DFT results

rev-vdW-DF2 run on CH3C(O)CC(CH)O* + O* → CH2C(O)CC(CH)O* + OH* on Mo(110) (remark: this method missed its lab check) finished: reaction barrier referenced to the separately adsorbed reactants = 1.58 eV
rev-vdW-DF2 run on step H2* + O* → OH* + H* on Ru(0001) with a preadsorbed O coverage of 11.8 nm⁻², 1.02 nm² cell (remark: this method missed its lab check on clean surfaces' barriers; a stray imaginary mode, so a lower structure may lie near) finished: reaction barrier referenced to the separately adsorbed reactants = 0.87 eV